At the LDA level, Sn3Si5 (I-42m) shows a transverse speed of sound in a polycrystal of 3.271 km/s and an elastic Debye temperature of 370.3 K.
At the r²SCAN level, YAsS₂ (Cm) shows a transverse speed of sound in a polycrystal of 2.096 km/s and an elastic Debye temperature of 229.9 K.
According to PET-OMAD-S (machine-learned potential), Mg₂CdZnSeS₃ (Cm) has a transverse speed of sound in a polycrystal of 2.279 km/s and an elastic Debye temperature of 268.5 K.
At the r²SCAN level, Cu₃Sc₂InO₆ (C2/m) shows a transverse speed of sound in a polycrystal of 2.844 km/s and an elastic Debye temperature of 404.1 K.
According to PET-OMat-S (machine-learned potential), Nb₃Ru₆MnFe₂ (Immm) has a transverse speed of sound in a polycrystal of 2.952 km/s and an elastic Debye temperature of 400.8 K.
According to PBEsol, SrGaB2S5O (P1) has a transverse speed of sound in a polycrystal of 2.477 km/s and an elastic Debye temperature of 312.0 K.
At the PBEsol level, SrAl₂S₂Se₂ (Cccm) shows a transverse speed of sound in a polycrystal of 2.542 km/s and an elastic Debye temperature of 289.2 K.
According to PET-OMAD-S (machine-learned potential), TiNb₃Al₄ (Pm) has a transverse speed of sound in a polycrystal of 3.350 km/s and an elastic Debye temperature of 439.1 K.
At the MACE-MPA-0+D3(BJ) (machine-learned potential) level, Ca₃PbGa₄O₁₀ (P1) shows a transverse speed of sound in a polycrystal of 3.129 km/s and an elastic Debye temperature of 446.7 K.
At the PBEsol level, CrRu₂In (R3̄m) (remark: not the ground state) shows a transverse speed of sound in a polycrystal of 2.840 km/s and an elastic Debye temperature of 389.6 K.
At the PBEsol level, KTlInTaSe₄ (I222) shows a transverse speed of sound in a polycrystal of 1.038 km/s and an elastic Debye temperature of 112.3 K.
At the PET-MAD-S 1.6 (machine-learned potential) level, Mg₄Te₃S (P4̄3m) shows a transverse speed of sound in a polycrystal of 2.093 km/s and an elastic Debye temperature of 223.5 K.
At the PBEsol level, Gd₂AsN (P4/mmm) shows a transverse speed of sound in a polycrystal of 2.897 km/s and an elastic Debye temperature of 351.4 K.
At the PET-OMat-S (machine-learned potential) level, Ta₄WMo (Amm2) shows a transverse speed of sound in a polycrystal of 1.856 km/s and an elastic Debye temperature of 240.8 K.
According to PBEsol, Zn₂Sn₂SbP₃ (C2) has a transverse speed of sound in a polycrystal of 2.660 km/s and an elastic Debye temperature of 304.6 K.
At the LDA level, Sc₂PS (P4/mmm) shows a transverse speed of sound in a polycrystal of 4.558 km/s and an elastic Debye temperature of 582.6 K.
At the PBEsol level, Ag2AlAsS4 (P1) shows a transverse speed of sound in a polycrystal of 1.837 km/s and an elastic Debye temperature of 223.3 K.
At the PET-OMat-S (machine-learned potential) level, Mg₂NbPd₂Au (I4/mmm) shows a transverse speed of sound in a polycrystal of 2.326 km/s and an elastic Debye temperature of 303.2 K.
According to PET-OMAD-S (machine-learned potential), BeAg2I3Br (Cm) has a transverse speed of sound in a polycrystal of 1.052 km/s and an elastic Debye temperature of 110.4 K.
According to HSEsol, Ba₂SnGe (Amm2) has a transverse speed of sound in a polycrystal of 1.929 km/s and an elastic Debye temperature of 194.5 K.
According to PET-OMat-S (machine-learned potential), La₃Tl₃S₃Te₂Se (Cm) has a transverse speed of sound in a polycrystal of 1.562 km/s and an elastic Debye temperature of 160.9 K.
According to PBEsol, LuScTa2O8 (P2) has a transverse speed of sound in a polycrystal of 2.784 km/s and an elastic Debye temperature of 405.9 K.
According to PBEsol, Li₂Pb₂S₃ (C2/m) has a transverse speed of sound in a polycrystal of 1.820 km/s and an elastic Debye temperature of 213.8 K.
At the PBEsol level, PBiO₅ (C2/c) shows a transverse speed of sound in a polycrystal of 2.388 km/s and an elastic Debye temperature of 329.7 K.